Calculated properties

r²SCAN gives a Ga atom (bonded to 4 O; 3.42 Å from the defect) at an O vacancy (charge 0; the missing O was bonded to 3 In and 1 Ga; nearest metals Ga at 1.4 Å, In at 1.9 Å, In at 2.2 Å, In at 2.6 Å and Ga at 3.4 Å) in amorphous InGaZnO<sub>4</sub> (a-InGaZnO<sub>4</sub>) (remark: such values missed their lab check; a learned potential made the glass) a quadrupole interaction constant C_Q of the ⁷¹Ga nucleus of 16.5 MHz and an EFG tensor asymmetry of 0.62.